Simulation summary

Crystal	Symmetry	System	Theory	Remark	m$_e$* [m0]	observed
In$_3$GaSe$_3$S	Cm	-1% biaxial strain in the (100) plane	rev-vdW-DF2	-	0.10	-
Cd2SSe	P3m1	-	PBEsol+SOC	-	0.08	-
CaZn$_2$S$_3$	C2/m	-	LDA	doubtful	0.40	-
Tl$_2$GaAl$_2$N$_5$	I-4m2	on the lattice of In2GaAl2N5	mBJ	-	0.15	-
Cd$_3$HgS$_4$	Amm2	+0.75% biaxial strain in the (010) plane	LDA	-	0.10	-
BeCdHg4Zn2Te8	Cm	-	r²SCAN	-	0.05	-
Be4Mg2SeTe5	Cm	-	r²SCAN	doubtful	0.38	-
RbKTiCl$_6$	I-4	on the lattice of RbKZrCl6	LAK	doubtful	3.22	-
CsLi$_3$Ta$_4$O$_{12}$	Im-3	-	GGA-PBEsol	-	0.48	-
double perovskite NaLa$_2$TaO$_6$	-	-	GGA-PBEsol	-	2.41	-
greenockite (cadmium(II) sulfide)	-	+1% uniaxial strain along [1-100], other dimensions held	r²SCAN	-	0.15	unstrained CdS (P63mc): electron mass 0.2 m_e (300 K)
GaAlPAs	P3m1	+3% biaxial strain in the (0001) plane	HSE	-	0.13	-
K2NiF4-type strontium orthotitanate	-	-	GGA-PBEsol	doubtful	0.59	-
HfZr$_2$Se$_6$	P-31c	+1% biaxial strain in the (0001) plane	HLE17	-	0.66	-
C$_3$H$_7$NO$_2$	P-1	at 2 GPa	HSE06+D3	doubtful: two programs disagree under rVV10	2.67	-
KNbO3	Amm2	-	TASK	-	0.57	-
BaSiO3	P212121	-2.4% biaxial strain in the (100) plane	GGA-PBEsol	-	0.42	-
In$_2$Ga$_3$P$_4$As	Cm	at 6 GPa	r²SCAN	doubtful	0.33	-
MgB$_2$SiN$_4$	I-42m	-	r²SCAN	-	0.42	-
beta-cristobalite silicon dioxide	I-42d	+1.2% biaxial strain in the (100) plane	r²SCAN	-	0.56	SiO2 (amorphous): electron mass 0.5 m_e (film, tunnelling effective mass, thermally grown thin oxide, Fowler-Nordheim tunnelling)
Bi2Pb2O7	Fd-3m	-	TM	-	1.99	-
SnAsS3	C2/m	-	r2SCAN+rVV10	-	0.26	-
carbon dioxide phase III	-	at 1 GPa	EV93	-	0.75	-
dimorphite (tetraarsenic trisulfide)	-	-	N12	-	1.17	-
HfTiS$_4$	C2/m	-	rev-vdW-DF2	doubtful: the gap is so narrow that the bands may be inverted	0.45	-
C$_{18}$H$_8$S$_4$	P2$_1$/c	-	TASK	-	2.56	-
C$_7$H$_6$N$_4$Te$_3$	P-1	-	AK13	doubtful	1.79	-
CIN	R3m	-	HISS+SOC	-	0.87	-
Ni2SiO4	Fd-3m	at 5 GPa	GGA-PBEsol	-	1.00	-
In$_2$Ga$_3$P$_5$	Cm	+2.4% uniaxial strain along [010], other dimensions held	GGA-PBEsol	-	0.07	-
Sb$_2$Se$_2$Te	R-3m	+2% uniaxial strain along [0001]	rVV10	doubtful: the gap is so narrow that the bands may be inverted	0.10	-
Pd$_3$P$_2$O$_8$	P-1	-	GGA-PBEsol	doubtful	1.70	-